| formula | space group | theory | electron band mass [mₑ] |
|---|---|---|---|
| BaAg4Te3 | P4/mmm, #123 | r2SCAN+rVV10 | 0.24 |
| In2PoS4 | I4/m | r2SCAN+rVV10 | 0.34 |